Simulation summary

According to HISS, interstitial oxygen near the interface between amorphous HfO2 and the underlying amorphous SiO2 (interface 1, 1.3 Å into a-HfO2, charge +1: bonded to 3 Hf, charge -2: bonded to 1 Hf + 1 Si) (remark: one site in one model; the glass itself may hold the carrier; the defect moves or rebonds away from this site; the same calculation in HSE06 missed its lab check) has an Et − Ev (+1/0), a-HfO2 of 0.72 eV.
At the DFT-HSE06 level, Hf_Al near the a-HfO2/a-Al2O3 interface (site in the amorphous Al2O3 film, 1.1 Å off interface 1, CN = 5 (O)) (remark: one site in one model; a metastable level; not converged with the cell's size; this method missed its lab check) shows an Et − Ev (0/-1), a-HfO2 of 4.54 eV, an EC − Et (0/-1, a-HfO2) of 1.01 eV, an Et − Ev (0/-1), a-Al2O3 of 4.65 eV and an EC − Et (0/-1, a-Al2O3) of 0.78 eV.